Computed values

Compound & System & Theory & Remark & Intrinsic domain-wall motion barrier (no defect) for the same wall area [eV] \\
\hline
fluorine substituting for nitrogen at the 180-degree domain wall on (21-30) in wurtzite GaN & array of kinks spaced 2.5 cells apart on an IDB*, wall moves as the kinks move, defect of charge +2, wall area 87 Å²/defect & HSE06 on r2SCAN+rVV10 geometries & not checked against measurements & 1.137 \\